DFT results

Ba4SbTe2F7 in R3m; HSE06+D3; theoretical smallest direct gap 1.86 eV; mass per unit volume 5.48 g cm⁻³; energy above the lowest-energy combination of other phases 46 meV/atom
K2YScO4 in C2/m; HSE06; theoretical smallest direct gap 5.47 eV
As2P2S4 in P2_1/c; HSE06; theoretical smallest direct gap 2.93 eV
Ga2ZnP4 in C222_1; HSE06; theoretical smallest direct gap 1.98 eV
GaAgSiTe4 in I-4; HSE06; theoretical smallest direct gap 0.90 eV
ZrSeS in P3m1; HSE06; theoretical smallest direct gap 2.06 eV
ordered LiBr0.75Cl0.25 in Pm-3m; HSE06; theoretical smallest direct gap 6.63 eV
TlNaS in P4/nmm; HSE06; theoretical smallest direct gap 1.95 eV; mass per unit volume 5.56 g cm⁻³
ScI3 in P6_3/mmc; HSE06; theoretical smallest direct gap 2.32 eV
CaPbTi2O6 in Pmn21; HSE06; theoretical smallest direct gap 2.92 eV; bandgap calculated with spin–orbit coupling (SOC) 2.85 eV
Ti3Ba4O10 in Fmm2; HSE06; theoretical smallest direct gap 4.08 eV
TcLi2Cl6 in P-31m; r2SCANh; theoretical smallest direct gap 2.65 eV; mass per unit volume 2.92 g cm⁻³
Pb4SCl6 in Imm2; HSE06; theoretical smallest direct gap 3.16 eV [expt.: optical gap 2.5 eV (Pb4SeBr6 type, reflection spectra)]
BeRb2Se2 in Ibam; HSE06; theoretical smallest direct gap 3.73 eV
Be2KBr3Cl2 in C2; HSE06; theoretical smallest direct gap 6.40 eV
TiBeSr2O5 in Imma; HSE06; theoretical smallest direct gap 3.25 eV
Na2KPO4 in P2_1/m; HSE06; theoretical smallest direct gap 6.23 eV
double perovskite NbScBa2O6; HSE06; theoretical smallest direct gap 4.25 eV
garnet-type Sc2Ca3Ge3O12; HSE06; theoretical smallest direct gap 5.54 eV
Rb2Cd2O3 in P21/c; HSE06; theoretical smallest direct gap 1.95 eV
CuLiK2F6 in Fm-3m; HSE06; theoretical smallest direct gap 4.06 eV; mass per unit volume 3.45 g cm⁻³
SnPtS in R3; HSE06; theoretical smallest direct gap 1.57 eV
Sn2Hg5F12 in P-1; HSE06; theoretical smallest direct gap 2.90 eV
La2GeI2 in P-3m1; HSE06+D3; theoretical smallest direct gap 0.64 eV; mass per unit volume 5.62 g cm⁻³; energy above the lowest-energy combination of other phases 0 meV/atom
Zr3Po3Cl14 in P-1; HSE06+D3; theoretical smallest direct gap 1.92 eV; mass per unit volume 4.07 g cm⁻³; energy above the lowest-energy combination of other phases 26 meV/atom
BiLiF6 in R-3; HSE06; theoretical smallest direct gap 5.21 eV
BeCsF3 in Cmc2_1; HSE06; theoretical smallest direct gap 8.98 eV
GaSbCl6 in P2_1/c; HSE06; theoretical smallest direct gap 4.61 eV
PI3 in R3; HSE06; theoretical smallest direct gap 2.84 eV
Hg3TeO6 in Ia-3; HSE06; theoretical smallest direct gap 2.54 eV; bandgap calculated with spin–orbit coupling (SOC) 2.53 eV
Hg3Se2Br2 in Pmc2_1; HSE06+D3; theoretical smallest direct gap 0.75 eV; mass per unit volume 7.18 g cm⁻³; energy above the lowest-energy combination of other phases 76 meV/atom [expt.: Hg3Se2Br2 (C2/m): band gap 2.22 eV (direct); Hg3Se2Br2 (monoclinic, C2/m): density 7.577 g/cm³ (X-ray density)]
wurtzite CdSe in P6_3mc; HSE06; theoretical smallest direct gap 1.58 eV [expt.: band gap 1.7 eV (hexagonal)]